We ran r2SCAN meta-GGA on ordered Sn0.75Si0.25O2 [Immm, no. 71] and found that its mean distance from Si to its 6 nearest neighbours is 1.841 Å. We ran DFT (PBE) on Ta2WPtSi2Ge2 [Pm, no. 6] and found that its mean distance from Si to its 6 nearest neighbours is 2.640 Å and its mean distance from Ge to its 6 nearest neighbours is 2.668 Å.